Simulation summary

When P occupying Ti sites at the (011) twin plane in C54 TiSi2 (3.53 solute atoms per nm², with a the shortest axis and c the longest) is calculated with r2SCAN meta-GGA, the nearest-neighbor P-Si distance (shortest) is 2.31 Å, the nearest-neighbor P-Ti distance (shortest) is 2.67 Å, the Bader-analysis charge state of the phosphorus solute (negative = electrons gained) is -1.10 e and the normal expansion relative to the clean grain boundary is 0.13 Å.